## Rb<sub>2</sub>TlMo<sub>3</sub>F<sub>12</sub> (space group C2/m, No. 12)
r2SCAN+U results
μ<sub>0M</sub>: 0.10 T

## Ir<sub>2</sub>ZrIn (space group Pmmm, No. 47)
r2SCAN results
electric field gradient V<sub>zz</sub> at In: -5.35 ×10²¹ V/m²

## SrIrAs<sub>2</sub> (space group Cmcm, No. 63), Ir-193 Mossbauer data
r2SCAN results
quadrupole splitting ΔE<sub>Q</sub> of Ir: -1.79 mm/s
electric field gradient V<sub>zz</sub> at Ir: -11.1 ×10²¹ V/m²
Ir quadrupolar asymmetry parameter η<sub>Q</sub>: 0.52

## ZrAgAu (space group P-6m2, No. 187), Au-197 Mossbauer data
r2SCAN results
quadrupole splitting ΔE<sub>Q</sub> of Au: 1.83 mm/s
electric field gradient V<sub>zz</sub> at Au: 17.2 ×10²¹ V/m²
Au quadrupolar asymmetry parameter η<sub>Q</sub>: 0.00